{"compound": "wurtzite GaN", "space_group": "P63mc, No. 186", "system": "Sn-for-Ga substitution adjacent to a Cd-for-Ga substitution (SnGa–CdGa)", "method": "DFT-r2SCAN", "E(+/0) - E_VBM [eV]": -0.10}
{"compound": "barium indium arsenide (BaIn2As2)", "space_group": "P2/m, No. 10", "system": "(0 0 1)-oriented surface, top layer Ba, then In, from the bulk band edges", "method": "r2SCAN+rVV10", "ionization potential [eV]": 3.39}